Calculated properties

formula; symmetry; system; experimental value; theory; remark; result
MoWS2Te2; P3m1, no. 156; point defect V(Te) (q = 0) (next to 3 Mo), vs. pure elements, 24 atoms/cell; -; MACE-MPA-0+D3(BJ) (machine-learned potential); -; E_f 1.89 eV
L10 CoPt(110); P4/mmm, no. 123; t_film = 11.3 Å; -; DFT (PBEsol); -; surface energy γ 2.55 J m-2
Al2InGaN2As2; Cmm2, no. 35; -; -; MACE-MPA-0 (machine-learned potential); doubtful: it relaxed to a cell whose proportions differ from the given one's by over 8%; atomic volume 17.3 Å^3/atom
zinc-blende AlAs; F-43m; (110) surface, 16.2 Å film; bulk AlAs (F-43m): band gap 2.16 eV (298 K); HSE06@PBE; -; calculated bandgap 1.68 eV
TiSiC2(11-20); P6_3mc, no. 186; t_film = 8.0 Å; -; hybrid DFT (HSE06); -; calculated lowest direct bandgap 1.673 eV
Sc2Se3 (scandium(III) selenide); Pnma, no. 62; (010) facet, t_film = 7.6 Å; -; PW91; doubtful: it includes the strain energy of another functional's geometry; surface energy γ 0.33 J m-2
GeSiO4; Pmn21; -; -; DFT (r2SCAN); doubtful: it includes the strain energy of another functional's geometry; ΔEf -2.36 eV per atom
HfZrGe2S2; P4mm, no. 99; -; -; PET-MAD-S 1.6 (machine-learned potential); -; "elastic constant C44 71.09 GPa; νH 0.249"
monoclinic HfO2; P21/c; (010) surface, 7.8 Å film; HfO2 (phase not stated): electron affinity 2.5 eV; DFT (PBE); -; EA 1.89 eV
CoNiIn2; P4/mmm; -; -; DFT (PBE); -; "near-Fermi-level density of states (DOS, window half-width ≈ 0.4 eV) 0.580 states/eV per atom; spin polarization P close to the Fermi level -7.90 %; maximum local spin moment 0.600 μ_B"
TiTaAl4(010); Amm2, no. 38; t_film = 3.9 Å; -; DFT (LDA); -; work function φ 4.38 eV
SrAgSF(100); P4/nmm, no. 129; t_film = 8.1 Å; -; PBEsol+D3(BJ); -; ionization potential 3.90 eV
BeGeAs2(11-20); R3m, no. 160; t_film = 5.7 Å; -; RPBE; -; near-Fermi-level density of states (DOS, window half-width ≈ 0.2 eV) 0.240 states/eV per atom
Pd2Ni2GeSi3; Pm, no. 6; point defect Ge(i) (q = 0), vs. pure elements, 32 atoms/cell; -; DFT (PBEsol); doubtful: it includes the strain energy of another functional's geometry; E_f 2.34 eV
HfWTi2O8; Pmm2, no. 25; vanadium substitutional on Ti (site 1 of 2), site fraction 1/4; -; DFT (PBEsol); -; substitutional energy 2.78 eV
Sc3In2N5(010); Immm, no. 71; t_film = 6.8 Å; -; DFT (PBEsol); -; EA 2.83 eV
SiGe5C6; P31m, no. 157; -; -; GFN1-xTB (tight binding); -; B0 157 GPa
Ga4SeS3; P3m1, no. 156; point defect Cd(Ga) (site 3 of 4), site fraction 1/16; -; DFT (LDA); doubtful: the moment doesn't fit the electron count, so bands are partly filled on this k-mesh; "cell spin magnetic moment 0.556 μ_B; maximum local spin moment 0.035 μ_B"
SnPtS4; C2/m, no. 12; isolated sheet, 2L; -; DFT (LDA); -; ionization potential 6.17 eV
Hf3ZrO8; Pmm2, no. 25; point defect N(O) (site 6 of 6), site fraction 1/16; -; DFT (PBE); -; "cell length a 3.596 angstrom; lattice constant b 7.297 angstrom; cell length c 5.208 angstrom; doped-site bond distance d_avg, averaged over the 2 nearest neighbours 2.084 angstrom; per-atom volume change ΔV/V0 0.725 %"
W2Se3Te; P3m1; V substituting for W (next to 6 Se), 12.5% V; -; rev-vdW-DF2; -; "cell length a 3.369 angstrom; cell length c 13.17 angstrom; doped-site bond distance d_avg, averaged over the 6 nearest neighbours 2.508 angstrom; per-atom volume change ΔV/V0 -0.763 %"
Nb4P4Se3S; C2; -; -; DFT (PBEsol); -; ΔEf -0.85 eV per atom
hexagonal magnesium diboride(11-20); -; t_film = 9.1 Å; -; vdW-DF-cx; doubtful: it includes the strain energy of another functional's geometry; surface energy γ 2.95 J m-2
LuScSi2O7; C2, no. 5; -; -; DFT (PBEsol); -; directionally averaged hole effective mass (harmonic mean) 3.099 m_0